Calculated properties

When the reaction CH3* + H* → CH4(g) (recombinative desorption) at facing atoms of two dimer rows (Si-CH3 and Ge-H) on otherwise hydrogen-covered, 2×1-reconstructed (001) surface of silicon (2.36 nm² cell) is calculated with r²SCAN+rVV10, the ΔZPE‡ is -0.06 eV and the zero-point correction to the reaction energy to the separated products is 0.02 eV.
When the reaction Ge-H* + Ti(OiPr)4 → Ge-Ti(OiPr)3* + iPrOH (ligand exchange on a hydrogen-ended surface) on Ge(100)-(2×1), with one H on each dimer atom (1.28 nm² cell) is calculated with r²SCAN+rVV10 (remark: crowded by its periodic images; the saddle may be that of another motion), the zero-point vibrational energy (ZPVE) correction to the barrier height, measured from the adsorbed state is 0.04 eV and the ZPE contribution to the saddle-point energy relative to the separated reactants is 0.04 eV.